Simulation summary

HSEsol run on Fe4CoIr7 (Cmmm) (remark: not the ground state) finished: N(E) within ~0.4 eV of EF = 0.564 states/eV per atom, degree of spin polarisation around EF = -6.20 %, highest spin moment of any atom = 3.493 μB, E_mix (ref. Fe5Ir7 and Co5Ir7, both Cmmm) = -1.168 meV per atom